formula	system	method	remark	adsorbate binding energy E_b (more negative = stronger binding) [eV]
HNEt2 adsorbed on α-cristobalite SiO2(101) with 2.4 OSiMe3 and 2.4 OH per nm²	molecular adsorption, coverage 0.61 nm⁻²	HSE06-D3//r²SCAN+rVV10	not checked against measurements; distant slab atoms move, so it may depend on the cell's size; one of several forms of this termination	-0.81